[revTPSS] SnTe (I41md): calculated band gap = 0.00 eV; vs experimental value: SnTe (NaCl type, Fm-3m): band gap 0.18 eV (at L)
[LDA] orthorhombic TiNbCo5Ni (Pmm2), in the unit cell of TiNbCo5Al: calculated band gap = 0.00 eV
[HSE06+D3] β-KrF2 (P42/mnm), at 4 GPa: calculated band gap = 4.85 eV
[HSE06] tetragonal ordered Sr3Al0.5Ga0.5O (P4/mmm), P4/mmm configuration, 67% heteroatomic pairs: calculated band gap = 0.00 eV
[GW (G0W0 from PBE)] tetragonal LiCd2InSe4 (I-42m): calculated band gap = 2.12 eV
[TASK] Bi2AlSbTe6 (Pm): calculated band gap = 0.71 eV
[HSE06] monoclinic ordered Cs0.5K0.5AuCl4 (C2), +4.5% [010]/[001] shear strain: calculated band gap = 3.32 eV
[HSE06] Ag12Sn3Au (Fmm2): calculated band gap = 0.00 eV